| formula | space group | system | method | result |
|---|---|---|---|---|
| TiAl2 intermetallic | Cmmm | -0.75% biaxial strain parallel to (001) | DFT-PBEsol | longest distance from Ti to its first shell of neighbours 2.956 Å; strain normal to the (001) plane 0.523 % |
| KLaTi2O6 (potassium lanthanum titanium oxide) | Amm2 | uniaxial strain ∥ [100]: +2% | DFT-PBEsol | longest distance from Ti to its first shell of neighbours 2.052 Å; mean transverse strain -0.561 % |
| Zr2TiVSi4 (zirconium titanium vanadium silicide) | Pmmm | external pressure of 2.5 GPa | DFT-PBE | longest distance from Ti to its first shell of neighbours 2.910 Å; change in volume -1.909 % |
| HfTiSi2 (hafnium titanium silicide) | Pmc2_1 | - | DFT-PBEsol | longest distance from Ti to its first shell of neighbours 2.792 Å |
| CrTi2VC4 | C2/m | -1.6% biaxial strain in the (100) plane | DFT-r2SCAN | longest distance from Ti to its first shell of neighbours 2.124 Å; strain normal to the (100) plane 0.921 % |
| TiTaNbCo9 intermetallic | Amm2 | uniaxial strain ∥ [001]: -3% | DFT-PBE | longest distance from Ti to its first shell of neighbours 2.559 Å; mean transverse strain 0.251 % |
| CrTi2HfN4 | Pmmm | -2% biaxial strain in the (001) plane | DFT-PBEsol | longest distance from Ti to its first shell of neighbours 2.183 Å; strain normal to the (001) plane 1.332 % |
| O6Si2Ti | C222 | +0.75% biaxial strain parallel to (001) | DFT-PBEsol | longest distance from Ti to its first shell of neighbours 1.803 Å; strain normal to the (001) plane -0.921 % |
| HfZr2TiO8 | Cm | -0.75% biaxial strain in the (010) plane | DFT-r2SCAN | longest distance from Ti to its first shell of neighbours 2.024 Å; strain normal to the (010) plane 0.564 % |
| TiMoSi4 (titanium molybdenum silicide) | F222 | - | DFT-PBE | longest distance from Ti to its first shell of neighbours 3.201 Å |
| Zr2TiN3 | P21/m | +1% biaxial strain in the (010) plane | DFT-PBEsol | longest distance from Ti to its first shell of neighbours 2.238 Å; strain normal to the (010) plane -0.672 % |
| ZrTi4N5 | Immm | - | DFT-PBEsol | longest distance from Ti to its first shell of neighbours 2.182 Å |
| Hf2ZrTiO8 (hafnium zirconium titanium oxide) | Cm | uniaxial strain ∥ [001]: +1.5% | DFT-PBEsol | longest distance from Ti to its first shell of neighbours 2.014 Å; mean transverse strain -0.492 % |
| Ba2ZrTiO6 (barium zirconium titanium oxide) | Pmm2 | -3% biaxial strain parallel to (001) | DFT-PBEsol | longest distance from Ti to its first shell of neighbours 2.001 Å; strain normal to the (001) plane 3.542 % |
| Ti3NiSi4 (titanium nickel silicide) | Pm | uniaxial strain ∥ [001]: +0.75% | DFT-PBE | longest distance from Ti to its first shell of neighbours 3.296 Å; mean transverse strain -0.266 % |
| CaTi2O5 (calcium titanium oxide) | Pmmn | external pressure of 5 GPa | DFT-PBE | longest distance from Ti to its first shell of neighbours 2.044 Å; change in volume -8.140 % |
| titania(B) | C2/m | uniaxial strain ∥ [010]: +0.75% | DFT-PBEsol | longest distance from Ti to its first shell of neighbours 2.116 Å; mean transverse strain -0.228 % |
| TiSnTe4 | P2/m | +2% uniaxial strain along [010] | PBE+D3(BJ) | longest distance from Ti to its first shell of neighbours 2.780 Å; mean transverse strain -0.521 % |
| TiNbAl6 intermetallic | C2/m | -1% biaxial strain parallel to (100) | DFT (LDA) | longest distance from Ti to its first shell of neighbours 2.853 Å; strain normal to the (100) plane 0.384 % |
| TiWO5 (titanium tungsten oxide) | Pmn2_1 | external pressure of 10 GPa | DFT-r2SCAN | longest distance from Ti to its first shell of neighbours 1.696 Å; change in volume -5.531 % |
| NbTi3O8 (niobium titanium oxide) | Pmm2 | +2.4% biaxial strain parallel to (010) | DFT-r2SCAN | longest distance from Ti to its first shell of neighbours 2.041 Å; strain normal to the (010) plane -2.549 % |
| Ti4FeS8 (titanium iron sulfide) | C2/m | external pressure of 2.5 GPa | DFT-r2SCAN | longest distance from Ti to its first shell of neighbours 2.448 Å; change in volume -2.864 % |
| TaTi3Si4 (tantalum titanium silicide) | Pmmm | uniaxial strain ∥ [100]: -0.8% | DFT-PBEsol | longest distance from Ti to its first shell of neighbours 2.899 Å; mean transverse strain 0.266 % |
| B27 titanium monosilicide | - | +1.5% biaxial strain parallel to (010) | DFT-PBEsol | longest distance from Ti to its first shell of neighbours 2.784 Å; strain normal to the (010) plane -1.046 % |
| TiPtSi (titanium platinum silicide) | Pnma | +2% biaxial strain parallel to (001) | DFT-PBEsol | longest distance from Ti to its first shell of neighbours 3.387 Å; strain normal to the (001) plane -1.374 % |
| Ba3TaTi2O9 | Cmmm | +1% uniaxial strain along [001] | DFT-PBEsol | longest distance from Ti to its first shell of neighbours 2.038 Å; mean transverse strain -0.246 % |
| ZrTi3Si4 | Pm | at 4 GPa | DFT-r2SCAN | longest distance from Ti to its first shell of neighbours 2.824 Å; change in volume -2.481 % |
| TiNbMo2 intermetallic | Imm2 | - | DFT-r2SCAN | longest distance from Ti to its first shell of neighbours 3.188 Å |
| ZrTiNbN3 (zirconium titanium niobium nitride) | Imm2 | uniaxial strain ∥ [100]: -0.75% | DFT-PBE | longest distance from Ti to its first shell of neighbours 2.218 Å; mean transverse strain 0.197 % |
| Ti7NiSi8 (titanium nickel silicide) | Pm | +1.2% biaxial strain parallel to (001) | DFT-r2SCAN | longest distance from Ti to its first shell of neighbours 2.798 Å; strain normal to the (001) plane -1.135 % |
| ZrTiO4 | Cmmm | +2.25% uniaxial strain along [010] | DFT-PBEsol | longest distance from Ti to its first shell of neighbours 2.002 Å; mean transverse strain -0.214 % |
| Hf2TiIrSi4 | Pm | -2.25% uniaxial strain along [010] | DFT-r2SCAN | longest distance from Ti to its first shell of neighbours 2.837 Å; mean transverse strain 1.020 % |